First-principles data

PBEsol gives the band of the O-H stretch of hydrogen-bonded OH bonded to Al and Si (one mode per cell) at the reacting site after the step O-SiMe3* + AlCl3 → O-AlCl2* + SiMe3Cl (earlier: SiMe3(NMe2) binds at O-H and loses NMe2 as HNMe2) on α-cristobalite SiO2(101) with 4.9 single silanols per nm² (1.6 nm² cell) (remark: such values missed their lab check in r2SCAN+rVV10; the product may have lower forms) a harmonic frequency of 2772 cm^-1.